Simulation summary

Within r²SCAN+rVV10, the (001) face of BaAg2Te2 in Pnma, #62 (outermost layer BaTe, subsurface Ag) is found to have a surface energy of 0.67 J/m2.
Within r2SCAN, the (10-10) face of calcium zinc oxysulfide (CaZnOS) in P63mc, #186 (outermost layer half a plane of Zn2O2, subsurface CaS) is found to have a surface energy of 0.67 J/m2.
Within r2SCAN, the (001) face of CoNiSi in Pnma, #62 (outermost layer Ni, subsurface Si) is found to have a surface energy of 2.23 J/m2.
The (100) surface of ErTiGe in P4/nmm (ending in ErTiGe over ErTiGe) was studied in r2SCAN, where its surface energy equals 1.69 J/m2.
Within r2SCAN, the (0001) face of dimolybdenum nitride (Mo2N) in P63/mmc, #194 (outermost layer half a plane of N, subsurface Mo) is found to have a surface energy of 2.55 J/m2.
The (20-1) surface of monoclinic GaAlO3 in C2/m (ending in Ga over O) was studied in r2SCAN, where its surface energy equals 1.29 J/m2.
Within r²SCAN+U, the (11-20) face of Ca4CoO6 in R-3c, #167 (outermost layer 2 Ca, subsurface 2 O) is found to have a surface energy of 1.05 J/m2.
Within r2SCAN, the (001) surface of Ti3B4 in Immm (ending in Ti over B) is found to have a surface energy of 2.32 J/m2.
The (20-1) face of Ta2Te3 in C2/m, #12 (outermost layer Te, subsurface Te and Te) was studied in r²SCAN+rVV10, where its surface energy equals 0.18 J/m2.
The (010) surface of TiCuIn in Cmcm (ending in TiIn over Cu) was studied in r2SCAN, where its surface energy equals 1.32 J/m2.
Within r2SCAN, the (0001) face of Sm2Co5Ga2 in R-3m, #166 (outermost layer half a plane of Co, subsurface Sm) is found to have a surface energy of 1.39 J/m2.
Within r2SCAN, the (010) face of beta-Au2Al (outermost layer Au, subsurface Al) is found to have a surface energy of 1.16 J/m2.
The (0001) face of BaAgSb in P63/mmc, #194 (outermost layer half a plane of Ba, subsurface AgSb) was studied in r²SCAN+rVV10 (remark: The ionisation energy lies outside the usual range, so it may be wrong), where its surface energy equals 0.89 J/m2.
Within r2SCAN, the (100) face of NbPtGe in Pnma, #62 (outermost layer Nb, subsurface Pt) is found to have a surface energy of 1.93 J/m2.
Within r2SCAN, the (001) surface of Sr5Zr3F22 in P21212 (ending in Sr over Sr and 2 F) is found to have a surface energy of 0.51 J/m2.
The (100) surface of Th3Si2 in P4/mbm (ending in half a plane of Th over Si) was studied in r2SCAN, where its surface energy equals 1.47 J/m2.
The (100) surface of AuAlSe2 in P42/m (ending in half a plane of Au over Se) was studied in r²SCAN+rVV10, where its surface energy equals 0.29 J/m2.
Within r2SCAN, the (10-14) face of Ba6Y2W3O18 in R-3m, #166 (outermost layer Ba, subsurface O) is found to have a surface energy of 0.95 J/m2.
Within r²SCAN+rVV10, the (201) face of Ca3YSe4 in Cmmm, #65 (outermost layer Ca3YSe4, subsurface Ca3YSe4) is found to have a surface energy of 0.62 J/m2.
Within r2SCAN, the (001) face of barium metasilicate (BaSiO3) in P212121, #19 (outermost layer O, subsurface Ba) is found to have a surface energy of 0.48 J/m2.
The (121) face of holmium nickelate (HoNiO3) in Pnma, #62 (outermost layer 4 O, subsurface O) was studied in r2SCAN, where its surface energy equals 1.51 J/m2.
The (101) face of CaCo2Si2 in I4/mmm, #139 (outermost layer half a plane of Ca, subsurface Co) was studied in r2SCAN, where its surface energy equals 1.98 J/m2.
The (001) face of dicalcium hexaborate (Ca2B6O11) in P21/c, #14 (outermost layer BO (out of BO2), subsurface B, O (out of BO2), O, BO, BO, CaO2, 2 O, BO, Ca, BO, BO, Ca, BO, 2 O, CaO2, BO, BO, O and BO2) was studied in r2SCAN, where its surface energy equals 0.87 J/m2.
The (011) face of Magnéli phase V8O15 (outermost layer O, subsurface O, O, 2 O and V) was studied in r2SCAN, where its surface energy equals 1.11 J/m2.